* amorphous HfO2 with 6.7 OH per nm², reaction [C4H9S]* + HfCp(OMe)3 → OMe* + [C4H9S]Hf(C5H5)(OMe)2 (HfCp(OMe)3 = (cyclopentadienyl)trimethoxohafnium) at a full inhibitor layer of butanethiol (bound by BuSH + OH* → C4H9S* + H2O; 3.3 per nm²), 1.19 nm² cell: HSE06-D3(BJ)//r2SCAN+rVV10 (remark: not checked against measurements; from a constrained structure, not a true saddle; one patch of a glass that a learned potential made) apparent activation energy relative to the separated reactants -0.43 eV, activation energy from the adsorbed state 0.35 eV
* bare Ru(0001) surface, bis(ethylcyclopentadienyl)ruthenium adsorbed on a full inhibitor layer of imidazole (bound by imidazole → C3H3N2* + ½ H2; 4.4 per nm²), less one molecule per cell,, 1.57 nm² cell: r2SCAN+rVV10 (remark: not checked against measurements) molecular adsorption energy (negative if bound) -1.05 eV
* TiN(111), with a full layer of O in the places of the next N, and H on one O in three, carrying the product of O-H* + CoCp(CO)2 → O-Co(CO)2* + CpH, reaction Co(CO)2* + H2 → Co(CO)(H2)* + CO, 0.93 nm² cell: r2SCAN+rVV10 (remark: the precursor's own reaction is doubtful) Co-H distance of the bond formed in the reaction, in the product geometry 1.52 Å
* amorphous MoO3 with 4.1 OH per nm² (a model of molybdenum's native oxide), carrying the product of Ru(chd)(CO)3 → Ru(chd)(CO)2* + CO, reaction Ru(chd)(CO)2* + H2 → RuH(chd)(CO)2* + H* (with that H on an atom that held the fragment), 1.46 nm² cell: optB88-vdW//r2SCAN+rVV10 (remark: not checked against measurements; a spin crossing wasn't calculated; one patch of a glass that a learned potential made; the precursor's own reaction is doubtful) activation energy from the adsorbed state 0.92 eV, apparent activation energy relative to the separated reactants 0.83 eV
* amorphous SiO2 with 4.1 OH per nm², reaction O-H* + HfCl4 → O-HfCl3* + HCl at a full inhibitor layer of benzoic acid (bound by PhCOOH + OH* → C7H5O2* + H2O; 3.4 per nm²), 1.45 nm² cell, gas at 10 Pa: transition-state theory on ωB97M-V//r2SCAN+rVV10 (remark: not checked against measurements; one patch of a glass that a learned potential made; the slab has a lower form; with estimated vibrations) log10 of the net rate per site in s⁻¹ at 150 °C, for this reaction in the absence of competing ones -9.7, log10 of the net rate per site in s⁻¹ at 250 °C, for this reaction in the absence of competing ones -7.9, log10 of the net rate per site in s⁻¹ at 350 °C, for this reaction in the absence of competing ones -6.8
* bare W(110), MoF6 adsorbed on a full inhibitor layer of aniline (bound by aniline → C6H6N* + ½ H2; 2.7 per nm²), less one molecule per cell,, 1.48 nm² cell: r2SCAN+rVV10 (remark: not checked against measurements) molecular adsorption energy (negative if bound) -4.85 eV
* β-phase Si3N4(0001) covered by 6.0 OH and 6.0 NH per nm², (benzene)(1,3-cyclohexadiene)ruthenium adsorbed, 1.50 nm² cell, gas at 10 Pa: transition-state theory on r2SCAN+rVV10 (remark: not checked against measurements; the slab has a lower form) log10 of the equilibrium fractional coverage by the intact molecule at 250 °C, ignoring reactions -7.7
* bare Cu(111) surface, reaction Ru(PhEt)(Et-chd) → Ru(Et-chd)* + PhEt* (Ru(PhEt)(Et-chd) = (1-ethyl-1,4-cyclohexadiene)(ethylbenzene)ruthenium), 1.48 nm² cell: optB88-vdW//r2SCAN+rVV10 (remark: not checked against measurements) final-state energy with products adsorbed, relative to reactants at infinite separation -1.53 eV
* amorphous WO3 with 4.1 OH per nm² (a model of tungsten's native oxide), carrying the product of O-H* + Mo(cht)(CO)3 → O-Mo(CO)3(cht·H)*, reaction Mo(CO)3(cht·H)* + H2 → Mo(CO)2(cht·H)(H2)* + CO, 1.46 nm² cell, gas at 10 Pa: transition-state theory on HSE06-D3(BJ)//r2SCAN+rVV10 (remark: not checked against measurements; one patch of a glass that a learned potential made; the precursor's own reaction is doubtful; with estimated vibrations) log10 of the net rate per site in s⁻¹ at 150 °C, for this reaction in the absence of competing ones -11.4, log10 of the net rate per site in s⁻¹ at 250 °C, for this reaction in the absence of competing ones -8.4, log10 of the net rate per site in s⁻¹ at 350 °C, for this reaction in the absence of competing ones -6.3, log10 of the net rate per site in s⁻¹ at 450 °C, for this reaction in the absence of competing ones -4.8
* wz-CoO(0001) with 5.7 bridging OH nm⁻², as a model of the native oxide on cobalt, reaction Ru(tmm)(CO)3 → Ru(tmm)(CO)2* + CO (Ru(tmm)(CO)3 = tricarbonyl(trimethylenemethane)ruthenium) at a full inhibitor layer of (dimethylamino)trimethylsilane (bound by SiMe3(NMe2) + H* → SiC3H9* + C2H7N; 2.8 per nm²), 1.40 nm² cell: rev-vdW-DF2//r2SCAN+rVV10 (remark: not checked against measurements; from a constrained structure, not a true saddle; this method nearly closes the oxide's gap) apparent activation energy relative to the separated reactants 3.26 eV, activation energy from the adsorbed state 3.59 eV, ETS(inhibited) − ETS(uninhibited), each at its best site 2.36 eV
* disordered RuO2 adlayer on Ru(0001) with surface OH coverage of 3.8 per nm² (model of native RuOx on Ru), reaction C4H9S* + H2 → BuSH + H* at a full inhibitor layer of butanethiol (bound by BuSH + OH* → C4H9S* + H2O; 3.8 per nm²), 1.57 nm² cell: optB88-vdW//r2SCAN+rVV10 (remark: r2SCAN+rVV10 missed its lab check on layers' densities and losses; its electronic state is in doubt; one patch of a glass that a learned potential made) reaction energy between isolated reactants and isolated products, surface annealed 1.49 eV
* hydroxylated m-ZrO2(-111) with 4.5 × 10¹⁴ bridging OH/cm², reaction Ru(acac)2(CO)2 → Ru(acac)(CO)2* + acac* (Ru(acac)2(CO)2 = bis(acetylacetonato)dicarbonylruthenium), 1.33 nm² cell: r2SCAN+rVV10 qB(reacting Zr, TS) from Bader charge analysis 2.65 e, qB(reacting Ru, TS) from Bader charge analysis 1.35 e